Computed values

crystal; space group; theory; net magnetic moment [μB per atom]
orthorhombic LiGdF4; #63; PBE+U; 1.17